DFT results

One impact of a neutral 5 eV H atom on structurally rearranged model of a-Si3N4 with F and NH species (incident along the normal, on a line that passes 1.77 Å from H 0.7 Å above the top and 1.30 Å from N at the top, slab at 0 K, depths below the host's highest atom, negative above it) was studied in r²SCAN molecular dynamics (remark: one trajectory, not a mean; a learned potential made the glass), where its kinetic energy of the target slab 12.4 fs into the simulation equals 0.16 eV, its kinetic energy of the target slab 14.7 fs into the simulation equals 0.31 eV, its kinetic energy of the target slab 19.4 fs into the simulation equals 0.23 eV, its kinetic energy of the target slab 26 fs into the simulation equals 0.23 eV, its kinetic energy of the target slab 33.1 fs into the simulation equals 0.35 eV and its kinetic energy of the target slab 37.5 fs into the simulation equals 0.25 eV.

Within r²SCAN molecular dynamics, one impact of a neutral 25 eV Ar atom on adsorbate-free buckled-dimer Si(100)-p(2×2) surface (incident at 55° from the normal, on a line that passes 0.80 Å from Si at the top and 1.31 Å from Si 1.4 Å below the top, slab at 0 K, depths below the host's highest atom, negative above it) (remark: one trajectory, not a mean) is found to have a kinetic energy of the target slab 1.2 fs into the simulation of 0.00 eV, a kinetic energy of the target slab 7.1 fs into the simulation of 0.00 eV, a kinetic energy of the target slab 13.1 fs into the simulation of 0.02 eV, a kinetic energy of the target slab 19.2 fs into the simulation of 0.25 eV, a kinetic energy of the target slab 26 fs into the simulation of 3.56 eV and a kinetic energy of the target slab 34.2 fs into the simulation of 10.62 eV.